DFT results

Task: estimate the transition-state theory on ωB97M-V//r2SCAN+rVV10 result for H2 adsorbed on a full inhibitor layer of acetic acid (bound by AcOH + OH* → C2H3O2* + H2O; 3.4 per nm²) on amorphous SiO2 with 4.1 OH per nm² (1.45 nm² cell, gas at 10 Pa) (remark: r2SCAN+rVV10 missed its lab check on layers' densities and losses; one patch of a glass that a learned potential made; the slab has a lower form).
Answer: log10 of the equilibrium fractional coverage by the intact molecule, ignoring reactions (250 °C) -7.4

Task: estimate the transition-state theory on rev-vdW-DF2//r2SCAN+rVV10 result for (1,3-cyclohexadiene)(p-cymene)ruthenium adsorbed on a full inhibitor layer of acetylacetone (enol) (bound by Hacac + NH2* → C5H7O2* + NH3; 3.4 per nm²), less one molecule per cell, on amorphous Si3N4 with 4.3 NH2 and 4.3 NH per nm² (1.16 nm² cell, gas at 10 Pa) (remark: not checked against measurements; crowded by its periodic images; one patch of a glass that a learned potential made; the slab has a lower form; with estimated vibrations).
Answer: log10 of the equilibrium fractional coverage by the intact molecule, ignoring reactions (250 °C) -8.8